* amorphous Ta₂O₅ layer between (001)-oriented TiN electrodes with an additional 5.2 oxygen atoms per square nanometre, Ti atom (bonded to 1 O at 1.80 Å and 4 N at 1.98 to 2.28 Å; 2.3 Å from the defect's centre; in the electrode's outer plane) at an N vacancy (in the electrode's outer plane) in a stack: LAK ΔSCF on r2SCAN geometries (remark: atoms' shifts narrowly missed their lab check; one small model of the interface) core-level Ti 2p binding-energy shift (relative to the same atom without the defect) -0.27 eV